Simulation summary

* paraguanajuatite (bismuth triselenide), bismuth-site titanium (Ti(Bi)): r2SCAN+rVV10 shortest Ti–Se separation, defect charge +1 2.55 angstrom, titanium displacement from the lattice site in the +1 charge state 0.19 angstrom